First-principles data

We ran r2SCAN on a V_O–2H complex near the HfO2/Si(001) interface (depth 6.5 Å into a-HfO2 above interface 1, the upper Si(001) face) (remark: one site in one model; not checked against measurements) and found that its binding energy (positive if bound) relative to 2 separate atoms of interstitial H 6.9 Å into the amorphous HfO2 (Fermi level at the CBM of Si) is 1.59 eV.